1. tetragonal FeCo<sub>2</sub>Pd (space group P4mm, #99): TPSS mean density of states in a window of roughly ±0.2 eV centred on E<sub>F</sub> 0.825 states/eV per atom, mean Fermi speed 3.496 10⁵ m/s, near-E<sub>F</sub> spin polarization -61.90 %, highest spin moment of any atom 2.828 μ_B
2. monoclinic ordered Sn<sub>0.5</sub>Si<sub>0.5</sub>Se<sub>2</sub> (space group C2, #5), -0.5% biaxial strain in the (001) plane: AM05 computed E<sub>gap</sub> 0.94 eV
3. orthorhombic B<sub>2</sub>NP (space group Cmm2, #35), at 4.5 GPa: PET-OMAD-S+D3(BJ) (machine-learned potential) (remark: without LO-TO splitting) maximum zone-center phonon frequency (no LO-TO splitting) 1277 cm^-1
4. Co2PdNi (space group Cmmm): DFT (PBE) net spin moment 1.14 μB/atom
5. hexagonal ZnIn<sub>2</sub>SiO<sub>6</sub> (space group P-6m2, #187): DFT (PBE) frequency of the lowest Γ-point optical mode (negative values denote imaginary frequencies) 64.63 cm^-1
6. ScAl3O6 (space group R3): MACE-MPA-0+D3(BJ) (machine-learned potential) compression modulus 212 GPa
7. Sn2SSe3 (space group P3m1), +2% biaxial strain in the (0001) plane: DFT-LDA computed lowest direct band-gap energy E<sub>dir</sub> 0.319 eV
8. orthorhombic RuAl<sub>5</sub> (space group Amm2, #38): DFT (PBEsol) average volume per atom 15.0 Å^3/atom
9. In2GaAlN4 (space group P3m1), at 12 GPa: DFT (PBE) volume change -6.874 %
10. orthorhombic ordered Mg<sub>0.75</sub>Hg<sub>0.25</sub>O (space group Cmmm, #65): PBE+D3(BJ) average volume per atom 10.9 Å^3/atom
11. MAX-phase Ta<sub>2</sub>GaC: PET-OMAD-S (machine-learned potential) heat of formation -0.58 eV per atom
12. B1 InN, on the lattice of ScN: DFT-LDA Hill-averaged Poisson ratio 0.299, polycrystalline longitudinal sound velocity 7.479 km/s, S-wave velocity of the polycrystalline material 4.006 km/s, Θ<sub>D</sub> (elastic) 601.2 K [lab value: unstrained InN (wurtzite, P63mc): Debye temperature = 660 K (calorimetric, calorimetry)]
13. orthorhombic Ba<sub>2</sub>CaHf<sub>3</sub>O<sub>9</sub> (space group Amm2, #38), -2.4% uniaxial strain along [100]: DFT (PBE) (remark: doubtful) strain-induced change in total energy 7.989 meV per atom
14. GeSiO4 (space group Cmmm), at 4 GPa: DFT (PBE) cell parameter a 6.086 Å, b lattice parameter 6.156 Å, lattice constant c 2.793 Å, ρ 5.227 g/cm³, mean distance to the closest neighbouring atom 1.815 Å, shortest center-to-vertex distance in the Si coordination polyhedron 1.804 Å
15. tetragonal ordered Ga<sub>0.5</sub>Al<sub>0.5</sub>P (space group P-4m2, #115): r2SCAN meta-GGA cell parameter a 3.867 Å, lattice constant c 5.463 Å, ρ 3.226 g/cm³, mean distance to the closest neighbouring atom 2.367 Å
16. rhombohedral ZnMn<sub>3</sub>O<sub>7</sub> (space group R-3, #148), -2% biaxial strain in the (0001) plane: DFT (PBEsol) (remark: doubtful) directional harmonic mean hole mass ⟨1/m<sub>h</sub>*⟩⁻¹ 5.137 mₑ